Computed values

Within r2SCAN, Si2N2O (Cmc21) (sinoite structure, axes c < b < a, in shear on (100) along [001], other stresses relaxed) is found to have a length of the most stretched Si–O bond at 0% shear strain of 1.625 Å, a length of the most stretched Si–O bond at 1.4% shear strain of 1.625 Å, a length of the most stretched Si–O bond at 3.5% shear strain of 1.626 Å, a length of the most stretched Si–O bond at 7% shear strain of 1.629 Å, a length of the most stretched Si–O bond at 10.5% shear strain of 1.632 Å and a length of the most stretched Si–O bond at 14% shear strain of 1.637 Å.
The etch step *OH + *OH → *O + H2O(g) (H2O forming from OH and a neighbouring OH; once the site has reacted with 2 HF) on bare RuO2(110) surface (1.18 nm² cell) was studied in RPBE//r2SCAN+rVV10 (remark: not checked against measurements; a better way to the gas may need less; its electronic state is in doubt; other bonds change too; r2SCAN+rVV10's magnetism here may be an artefact; the initial surface may have a lower form), where its overall energy barrier, desorption included (largest energy rise from any state to any later state) equals 2.00 eV.
The Zr-Li pair (Zr_Si–Li_i) in alpha-quartz silicon dioxide (P3_221, no. 154) (charge 0, spin 1/2, about C2 symmetry, nucleus: O with 2 Si at 1.62 Å, 3.51 Å from the atom with the most spin, mean of 2 alike) was studied in HSE06, where its principal component of A(¹⁷O) with the smallest absolute value equals -1.18 MHz, its intermediate-magnitude principal value of the ¹⁷O hyperfine tensor equals -1.29 MHz, its oxygen-17 hyperfine interaction tensor eigenvalue farthest from zero equals -2.51 MHz and its core contribution to the ¹⁷O Fermi contact term equals 0.18 MHz.
The etch step (*N)SiF3 + HF(g) + NH3(g) → *NH + NH3(g) + SiF4(g) (HF breaking the last Si-N back bond, with NH3 as the proton's relay; once the site has reacted with 2 HF) on F/NH-terminated β-Si3N4(0001) (6.0 F/nm², 6.0 NH/nm²) (1.50 nm² cell) was studied in HSE06-D3(BJ)//r2SCAN+rVV10 with a ωB97M-V cluster correction (remark: not checked against measurements), where its total adsorption energy of the two co-adsorbed reactants (negative for exothermic adsorption) equals -1.12 eV, its ΔE_rxn with reactants and products at infinite separation equals -0.75 eV, its reaction energy ΔEr (free reactants to adsorbed products, desorption excluded) equals -1.49 eV and its total desorption energy of the two gaseous products equals 0.74 eV.
S on As's site next to a vacancy of As in zinc-blende GaAs (F-43m) (net spin 0 μB at charge +2 and 1 μB at charge +1) was studied in HISS (remark: one charge is never the lowest (negative U); the pair isn't bound at some charges; such values missed their lab check), where its vertical emission energy for radiative capture of an electron by the defect in charge state +2 equals 0.32 eV, its vertical photoionisation energy for electron release from charge state +1 equals 1.50 eV, its vertical transition energy for radiative hole capture, initial charge state +1 equals 0.21 eV and its E_opt (vertical), hole photoionization to the valence band from charge +2 equals 1.39 eV.
Within transition-state theory on r2SCAN+rVV10, the reaction O-InMe2* + H2O → O-InMe(OH)* + CH4 (co-reactant's ligand exchange; following O-H* + InMe3 → O-InMe2* + CH4; the grafted In is bonded to one O and one OH of the surface) on (0001) surface of α-Al2O3, hydroxylated with 15.3 bridging OH per nm² (1.37 nm² cell) (remark: this method missed its lab check on barriers) is found to have a log10 reaction rate (s⁻¹ per free site, from the gas, 1 Torr, 100 °C) of 0.6, a log10 reaction rate (s⁻¹ per free site, from the gas, 1 Torr, 200 °C) of 1.0, a log10 reaction rate (s⁻¹ per free site, from the gas, 1 Torr, 300 °C) of 1.4, a log10 reaction rate (s⁻¹ per free site, from the gas, 1 Torr, 400 °C) of 1.6, a log10(k/s⁻¹) from the adsorbed state at 100 °C of 1.3 and a log10(k/s⁻¹) from the adsorbed state at 200 °C of 3.8.
Within r2SCAN, As solute at the CSL-matched Cu(111)‖Ru(0001) interface (substituting for Cu 3.2 Å from the interface plane, one solute atom per 0.72 nm², matched at 13:12 surface cells, rotated by 16.1°, Ru strained by -2.7% and -2.7%) (remark: not checked against measurements; an idealized interface, with no sites tried inside the Ru) is found to have an impurity segregation energy with respect to the substitutional position in bulk Cu (negative = attractive) of -0.06 eV.
An O atom (neighbours Ga at 1.86 Å (which has 3 O), Ga at 1.88 Å (5 O), Ga at 1.96 Å (5 O); 3.44 Å from the defect) at an O vacancy holding one H (charge 0; as H on metal; the missing O was bonded to 3 Ga and 1 Zn; nearest metals Ga at 1.6 Å, Ga at 1.9 Å, Ga at 2.0 Å, Zn at 2.6 Å and Ga at 3.5 Å) in amorphous Ga-Zn mixed oxide with a molar Ga-to-Zn ratio of 5:1 was studied in r2SCAN (remark: a learned potential made the glass; this form is never the stable one in HSE06), where its spin-up minus spin-down s-electron count in the atomic PAW sphere equals 0.007 electrons and its p component of the local spin magnetization in the PAW sphere equals 0.045 electrons.